Calculated properties

infinite-layer barium cuprate; hybrid DFT (HSE06); highest Cu on-site moment magnitude within atom-centered spheres 0.63 Bohr magnetons
Cr1 Fe1 O8 P2 in #11; hybrid DFT (HSE06); highest Fe on-site moment magnitude within atom-centered spheres 4.00 Bohr magnetons; highest Cr on-site moment magnitude within atom-centered spheres 2.42 Bohr magnetons
copper niobate in #2; hybrid DFT (HSE06); highest Cu on-site moment magnitude within atom-centered spheres 0.76 Bohr magnetons
In2Nb6VCl18 in R-3; hybrid DFT (HSE06); highest V on-site moment magnitude within atom-centered spheres 2.56 Bohr magnetons
Ge1 O5 Rb1 U1 in #15; hybrid DFT (HSE06); highest U on-site moment magnitude within atom-centered spheres 0.87 Bohr magnetons
Cr2 Mn3 Ni1 O24 P6 in #1; hybrid DFT (HSE06); highest Mn on-site moment magnitude within atom-centered spheres 3.26 Bohr magnetons; highest Cr on-site moment magnitude within atom-centered spheres 2.51 Bohr magnetons; highest Ni on-site moment magnitude within atom-centered spheres 1.72 Bohr magnetons
Ag3 Br2 F6 U1 in #12; hybrid DFT (HSE06); highest U on-site moment magnitude within atom-centered spheres 0.86 Bohr magnetons
Cr3 Li1 O8 in #12; hybrid DFT (HSE06); highest Cr on-site moment magnitude within atom-centered spheres 2.38 Bohr magnetons